amorphous InGaZnO4, In atom (bonded to 5 O; 3.45 Å from the defect) at an O vacancy with one H 2.1 Å away (charge -1; as H on metal; the missing O was bonded to 1 Ga and 2 Zn; the metals nearest to the vacant site are Zn at 1.4 Å, Ga at 1.6 Å, Zn at 2.8 Å, Zn at 3.4 Å and Zn at 3.6 Å) by r2SCAN meta-GGA (remark: such values missed their lab check, which had only other elements; a learned potential made the glass; metals trap two of the electrons, and in HSE06 such forms are almost never as stable as charge +1) → C_Q(¹¹⁵In) -201 MHz, EFG tensor asymmetry 0.14
Si(111) with a monolayer of H (one on each outermost Si atom), etch step (*Si)2SiI2 + I2(g) → (*Si)SiI3 + *SiI (I2 breaking the Si-Si back bond; once the site has reacted with 1 HI), 1.15 nm² cell by RPBE//r2SCAN+rVV10 (remark: not checked against measurements) → reactant adsorption energy (negative if bound) 0.03 eV
R3m-phase InGaZnO4 doped on the O site at Br/(Br + O) = 2.78 at.% (1.4×10²¹ Br atoms/cm³), crystal with Ga and Zn in separate layers, periodic array of neutral dopants, site beside 1 Ga and 3 Zn, at the undoped r2SCAN lattice, site symmetry m, no spin-orbit coupling by LAK on r2SCAN geometries (remark: not checked against measurements) → Fermi energy above the conduction band edge for jellium doping of the pure host to the same electron density 1.312 eV
a-Ta2O5 between two TiN(001) contacts (5.2 extra O/nm²), Ti atom (bonded to 1 O at 1.80 Å and 4 N at 1.98 to 2.28 Å; 2.3 Å from the defect's centre; in the electrode's outer plane) at an N vacancy (in the electrode's outer plane) in a stack by LAK ΔSCF on r2SCAN geometries (remark: atoms' shifts narrowly missed their lab check; one small model of the interface) → Ti 2p core-level shift (CLS) referenced to the same atom in the defect-free cell -0.27 eV
Mo (space group Im-3m), cleavage fracture on a (100) plane decorated with Ga_Mo substitutional defects, 2.52 Ga per nm² or 1 per 4 primitive cells of the plane, neutral cell, cut between atomic planes 1.58 Å apart by r2SCAN meta-GGA (remark: r2SCAN probably overstates the clean faces' magnetism) → max. atomic magnetic moment (rigid opening displacement δ = 2.2 Å) 0.56 μ_B, maximum atomic moment m_max in the large-separation limit of rigid cleavage 0.94 μ_B
α-Al2O3, point defect Os_{Al}, charge +1, spin 1, about C1 symmetry, nucleus: O with 3 Al at 1.85 to 2.00 Å and 1 Os at 1.98 Å, 1.98 Å from the atom with the most spin by PBEsol on HSE06 geometries (remark: not fully relaxed) → isotropic ¹⁷O hyperfine constant A_iso -1.36 MHz, A_dip(¹⁷O) (A∥ = A_iso + 2A_dip) -6.31 MHz, electric quadrupole interaction constant eQV_zz/h of O-17 -3.44 MHz, net spin within the atom's Voronoi cell 0.090 electrons
hexagonal La2O3, Hf_{La}-Hf_{La}, charge -1, spin 1/2, about C1 symmetry, nucleus: O with 4 La at 2.31 to 2.57 Å, part of the defect, 5.09 Å from the atom with the most spin by r2SCAN on HSE06 geometries (remark: this charge is never the stable one; the cell is far too small for this state; in a test radical the isotropic part was over 25% off the all-electron value) → isotropic ¹⁷O hyperfine constant A_iso -2.23 MHz, A_dip(¹⁷O) (A∥ = A_iso + 2A_dip) -0.16 MHz
4H-CSi (space group P6_3mc), F_{i}-C_{Si}, on the hexagonal site of Si, net spin 1 μB at charge 0 and 0 μB at charge -1, in a metastable form at charge -1 by HSE06 hybrid DFT (remark: one charge is never the lowest (negative U); the pair isn't bound at some charges) → E(0/1-) - E_VBM 2.85 eV, E_CBM - E(0/1-) 0.29 eV
grain boundary diffusion of Mg along the Σ5 (310)[001] symmetric tilt grain boundary in fcc Cu by RPBE (remark: the same calculation in r2SCAN missed its lab check) → migration barrier of the Mg_Cu–V_Cu complex in the [001] direction 1.14 eV, migration barrier of the Mg_Cu–V_Cu complex in the [1-30] direction 1.18 eV, diffusion barrier of the Mg interstitial or interstitialcy along [1-30] 1.31 eV
clean β-Ga2O3 (010) surface, ordered monolayer of the carboxylic acid C7H6O2 (R-COOH → RCOO* + H*, R = phenyl, H* on a surface anion), 1.46 molecules per nm², 1 per cell by optB88-vdW on rev-vdW-DF2 geometries (remark: this kind of calculation missed its lab check; such changes were mostly too negative) → work function shift ΔΦ on coating (vacuum-level step, excluding band bending) -1.49 eV
cubic O3Y2, F_{O}-Al_{Y}, in its lowest form at each charge by r2SCAN meta-GGA (remark: not checked against measurements) → lowest of the three principal elastic dipole components, charge +1, Fermi level pinned to the VBM (positive = lattice dilation) -13.7 eV, intermediate principal value of the elastic dipole tensor (positive = expansive) for charge state +1, Fermi level at the VBM -13.0 eV, largest principal elastic dipole component, q = +1, Fermi level referenced to and set at the VBM (positive sign for lattice dilation) -9.7 eV
amorphous In-Ga-Zn oxide (In:Ga:Zn = 2:1:3), O atom (neighbours In at 2.13 Å (which has 5 O), In at 2.16 Å (5 O), In at 2.23 Å (6 O), In at 2.27 Å (6 O); 2.84 Å from the defect) at an O vacancy (charge 0; the missing O was bonded to 1 In, 1 Ga and 1 Zn; nearest metals Ga at 1.7 Å, Zn at 1.7 Å, In at 2.2 Å, In at 3.0 Å and Zn at 3.3 Å) by r2SCAN meta-GGA (remark: such values missed their lab check; a learned potential made the glass) → NQCC C_Q for ¹⁷O 2.65 MHz, EFG tensor asymmetry 0.38
ordered Ga0.875Al0.125As (space group F-43m), point defect C_{As}, an ordered alloy, on the 16e site with 1 Al + 3 Ga neighbours at a mean 2.45 Å by r2SCAN with HSE06 band edges + a hydrogenic model with r2SCAN's band mass (remark: spin-orbit coupling matters here, and is left out; this method missed its lab check) → E(0/1-) - E_VBM 0.04 eV, E_CBM - E(0/1-) 1.45 eV
a-In–Ga–Zn–O with cation ratio In:Ga:Zn = 10:1:1, O atom (bonded to 4 In at 2.15 to 2.56 Å), defect-free, quenched sample 7 by r2SCAN meta-GGA (remark: such values missed their lab check; a learned potential made the glass) → NQCC C_Q for ¹⁷O 4.98 MHz, EFG tensor asymmetry 0.17
bare Pt(111), C atom (in C5H5Co; bonded to H, 2 C and Co; one of 5 alike) of the adsorbed product of the step Co(C5H5)(CO)* → Co(C5H5)* + CO* (earlier: CoCp(CO)2 dissociates at its bond to CO), coverage 0.94 per nm² by RPBE ΔSCF on r2SCAN+rVV10 geometries (remark: not checked against measurements; the program warned about the relaxation's electronic state; the product may have lower forms) → core-level C 1s binding-energy shift (relative to C bonded to H, 2 C and Co in gaseous CoCp(CO)2, after adding the adsorbate-free surface's work function) -1.33 eV
zinc-blende CdTe, point defect Mg_{Cd} by DD-RSH-CAM → minimum Mg–Te interatomic distance in charge state 0 2.76 angstrom, off-center displacement of Mg (charge state 0) 0.03 angstrom